Computed values

a three-Ga-backed N dangling-bond trap near Si3N4 on polar-face GaN (distance from interface 2 1.0 Å, within GaN, (000-1) N-face in contact with Si3N4) was studied in TASK (remark: one site in one model; the same calculation in HSE06 failed its lab check on Si and SiC), where its 0/-1 trap level above the GaN valence band edge equals 0.91 eV.
V_N near the Al2O3/GaN(0001) interface (6.1-Å depth in GaN relative to interface 2, (000-1) (N-polar) GaN face adjoining Al2O3, bonded to 4 Ga atoms) was studied in TASK (remark: one site in one model; not converged with the cell's size; the same calculation in HSE06 missed its lab check), where its +3/+1 trap level above the GaN valence band edge equals 0.10 eV.
Within HSE06, a near-interface Ga dangling bond with three N back-bonds at SiO2 on both polar faces of GaN (distance from interface 1 0.6 Å, within GaN, (0001) Ga-face in contact with SiO2) (remark: one site in one model; this method failed its lab check on Si and SiC) is found to have a +1/0 trap level above the GaN valence band edge of 2.93 eV, a (+1/0) charge transition level below the CBM of GaN of 0.28 eV, a Fermi level above the amorphous SiO2 VBM at which charge states +1 and 0 have equal formation energy of 3.96 eV and an E_CBM(a-SiO2) − ε(+1/0) of 3.51 eV.
Within HISS, an H interstitial near the interface of pseudomorphic Al0.25Ga0.75N with GaN(0001) (within GaN at 5.3 Å from interface 1, formed by its Ga face (0001) and Al0.25Ga0.75N, bonding changes from 1 N at charge +1 to 3 Ga at charge -1) (remark: one site in one model; a metastable level in HSE06; the same calculation in HSE06 missed its lab check) is found to have a 0/-1 trap level above the GaN valence band edge of 2.42 eV.